Calculated properties

Within AM05, a (001)-oriented slab of NiH (thickness of about 7 Å, with substitution of the outermost Ni by V) is found to have a density of states within about 0.2 eV of the Fermi level of 0.686 states/eV per atom.
The (1 1 0) surface plane of tetragonal NiPtRu2 (P4mm) (d_slab = 9.5 Å) was studied in PBE, where its density of states within about 0.2 eV of the Fermi level equals 1.297 states/eV per atom.
Within r2SCAN, orthorhombic WGeSi (Cmcm) is found to have a density of states within about 0.2 eV of the Fermi level of 0.116 states/eV per atom.
Within PBEsol, hexagonal CuTi (P-6m2) is found to have a density of states within about 0.2 eV of the Fermi level of 1.205 states/eV per atom and a mean Fermi velocity of 2.719 10⁵ m/s.
Within PBE, the (100) surface of Y2AlSnGe2 (C2/m) (10.4 Å film) is found to have a density of states within about 0.2 eV of the Fermi level of 0.497 states/eV per atom.
Within optB88-vdW, a sheet of NbSSe (R3m) (2 layers) is found to have a density of states within about 0.2 eV of the Fermi level of 0.916 states/eV per atom.
Within PBE, the (0 0 1) surface plane of tetragonal SnAuCu (I4/mmm) (d_slab = 13.0 Å) is found to have a density of states within about 0.2 eV of the Fermi level of 0.339 states/eV per atom.
The (100) surface of LaRhSi3 (I4mm) (4.2 Å film) was studied in r2SCAN (remark: doubtful), where its density of states within about 0.2 eV of the Fermi level equals 0.622 states/eV per atom.
Within r2SCAN, the (11-20) surface plane of trigonal BiSnCuAu (P3m1) (d_slab = 8.9 Å) is found to have a density of states within about 0.2 eV of the Fermi level of 0.417 states/eV per atom.
The (10-11) surface plane of hexagonal Au2La (P6/mmm) (d_slab = 8.1 Å) was studied in PBEsol, where its density of states within about 0.2 eV of the Fermi level equals 0.750 states/eV per atom.
Within r2SCAN, the (1 0 0) surface plane of tetragonal Ni2LuB2C (I4/mmm) (d_slab = 6.8 Å) is found to have a density of states within about 0.2 eV of the Fermi level of 0.440 states/eV per atom.
The (100) surface of Mn2FeGe (Ama2) (4.2 Å film) was studied in LDA, where its density of states within about 0.2 eV of the Fermi level equals 0.974 states/eV per atom, its spin polarisation near the Fermi level equals -53.67 % and its largest spin moment on one atom equals 3.546 μB.
Within LDA, the (1 0 0) surface plane of monoclinic CuAl2 (C2/m) (d_slab = 4.0 Å) is found to have a density of states within about 0.2 eV of the Fermi level of 0.441 states/eV per atom.
Co (Fd-3m) was studied in PBEsol, where its density of states within about 0.2 eV of the Fermi level equals 1.167 states/eV per atom, its spin polarisation near the Fermi level equals -71.04 % and its largest spin moment on one atom equals 1.822 μB. Experimentally, Co (phase not stated) has an ordered moment of 1.71 μB (for Co, spin moment, 3d plus 4s, neutron diffraction).
Within r2SCAN, the (1 1 0) surface plane of vacancy-ordered double perovskite WCs2Cl6 (d_slab = 10.7 Å) is found to have a density of states within about 0.2 eV of the Fermi level of 1.574 states/eV per atom.
The (1 1 0) surface plane of TiN (d_slab = 5.9 Å) was studied in WC, where its density of states within about 0.2 eV of the Fermi level equals 0.458 states/eV per atom.
Within r2SCAN, a (010)-oriented slab of VTiS2 (ca. 12 Å thick, in the ordered crystal's own setting, outermost Ti sites occupied by Hf) is found to have a density of states within about 0.2 eV of the Fermi level of 0.613 states/eV per atom.
The (0 1 0) surface plane of orthorhombic RuWO4 (Cmmm) (d_slab = 10.3 Å) was studied in PBEsol, where its density of states within about 0.2 eV of the Fermi level equals 0.445 states/eV per atom.
The (1 1 0) surface plane of tetragonal ZrHfN2 (P4/mmm) (d_slab = 4.5 Å) was studied in LDA, where its density of states within about 0.2 eV of the Fermi level equals 0.464 states/eV per atom.
Within PBE+D3(BJ), tetragonal Al4Sr (I4/mmm) is found to have a density of states within about 0.2 eV of the Fermi level of 0.237 states/eV per atom.
Within r2SCAN, Nb2CoCuSn2 (P3m1) is found to have a density of states within about 0.2 eV of the Fermi level of 0.717 states/eV per atom.
tetragonal TiWO4 (I-4m2) was studied in PBEsol, where its density of states within about 0.2 eV of the Fermi level equals 0.331 states/eV per atom.
The (0 1 0) surface plane of orthorhombic CrB4 (Pnnm) (d_slab = 10.9 Å) was studied in LDA, where its density of states within about 0.2 eV of the Fermi level equals 0.309 states/eV per atom.
The (110) surface of CuIn4 (Ccce) (5.5 Å film) was studied in r2SCAN+rVV10 (remark: doubtful), where its density of states within about 0.2 eV of the Fermi level equals 0.495 states/eV per atom.
The (11-20) surface of CoCu (P-6m2) (8.6 Å film) was studied in RPBE, where its density of states within about 0.2 eV of the Fermi level equals 1.000 states/eV per atom and its largest spin moment on one atom equals 1.823 μB.
Within PBE, the (0 1 0) surface plane of orthorhombic Pt4Pd2Ge3 (Amm2) (d_slab = 5.8 Å) (remark: doubtful: the k-mesh, or the interpolation on it, may be too coarse) is found to have a density of states within about 0.2 eV of the Fermi level of 0.411 states/eV per atom.
Within r2SCAN, CoCu2 (Fm-3m) is found to have a density of states within about 0.2 eV of the Fermi level of 0.383 states/eV per atom, a mean Fermi velocity of 7.258 10⁵ m/s, a spin polarisation near the Fermi level of -28.92 % and a largest spin moment on one atom of 1.943 μB.
Within PBE, orthorhombic BiGaZr2 (Amm2) is found to have a density of states within about 0.2 eV of the Fermi level of 0.363 states/eV per atom and a mean Fermi velocity of 3.733 10⁵ m/s.
Within r2SCAN, the (0 1 0) surface plane of orthorhombic NiYC2 (Amm2) (d_slab = 4.5 Å) is found to have a density of states within about 0.2 eV of the Fermi level of 0.701 states/eV per atom.
Within PBE, monoclinic NbAs2 (C2/m) is found to have a density of states within about 0.2 eV of the Fermi level of 0.097 states/eV per atom.
Within LDA, the (0 0 1) surface plane of rock-salt InN (Fm-3m) (d_slab = 4.7 Å) is found to have a density of states within about 0.2 eV of the Fermi level of 0.095 states/eV per atom.
Within PBEsol, the (0001) surface plane of C40 TaSi2 (d_slab = 4.4 Å) is found to have a density of states within about 0.2 eV of the Fermi level of 0.617 states/eV per atom.